First-principles data

Within transition-state theory on rev-vdW-DF2//r²SCAN+rVV10, the reaction Ru(tmm)(CO)3 → Ru(tmm)(CO)2* + CO* (Ru(tmm)(CO)3 = tricarbonyl(trimethylenemethane)ruthenium) at a full inhibitor layer of CF3COOH (bound by CF3COOH → C2O2F3* + ½ H2; 6.1 per nm²) on bare Cu(111) slab (A = 1.48 nm², P = 10 Pa) (remark: not checked against measurements; a surface atom is drawn up, over an unknown barrier; an unconfirmed saddle; with estimated vibrations) is found to have a log10 of the rate constant of the reaction from the adsorbed state in s⁻¹ (250 °C) of -6.9.
The reaction C3H9OSi* + H* → C3H10OSi at a full inhibitor layer of (dimethylamino)trimethylsilane (bound by SiMe3(NMe2) + H* → SiC3H9* + C2H7N; 2.8 per nm²) on (0001) surface of wurtzite CoO bearing 5.7 bridging OH groups per square nanometre, representing cobalt native oxide (surface cell area 1.40 nm²) was studied in transition-state theory on r²SCAN+rVV10 (remark: this method missed its lab check on layers' densities and losses; the saddle may be that of another motion), where its Arrhenius activation energy of the forward reaction (250 °C) equals 1.41 eV, its log10 of the prefactor of the forward reaction in s⁻¹ (250 °C) equals 13.6, its log10 of the rate constant of the forward reaction in s⁻¹ (250 °C) equals 0.0 and its log10 of the reverse rate constant in s⁻¹ (250 °C) equals 12.3.
Within HSE06-D3(BJ)//r²SCAN+rVV10, bis(ethylcyclopentadienyl)ruthenium adsorbed on a full inhibitor layer of (3-aminopropyl)triethoxysilane (bound by APTES → SiC9H22NO3* + H*; 1.7 per nm²) on amorphous Si3N4 with surface densities of 4.3 NH2 and 4.3 NH per nm² (surface cell area 1.16 nm²) (remark: not checked against measurements; one patch of a glass that a learned potential made; the reference layer relaxed to a lower form; the slab has a lower form) is found to have a molecular adsorption energy (negative if bound) of -0.90 eV.
Within transition-state theory on rev-vdW-DF2//r²SCAN+rVV10, the reaction [C4H11O3Si]H* + HfCp(NMe2)3 → [C4H11O3Si]Hf(C5H5)(NMe2)2* + HNMe2 (HfCp(NMe2)3 = (cyclopentadienyl)tris(dimethylamido)hafnium) at a full inhibitor layer of butyltrihydroxysilane (bound by Si(nBu)(OH)3 → SiC4H11O3* + ½ H2; 5.4 per nm²) on bare W(110) slab (A = 1.48 nm², P = 10 Pa) (remark: not checked against measurements; from a constrained structure, not a true saddle; with estimated vibrations) is found to have a Arrhenius activation energy of the reaction from the adsorbed state (250 °C) of 5.30 eV, a log10 of the rate constant of the reaction from the adsorbed state in s⁻¹ (250 °C) of -42.9 and a log10 of the reaction probability per collision (250 °C) of -58.5.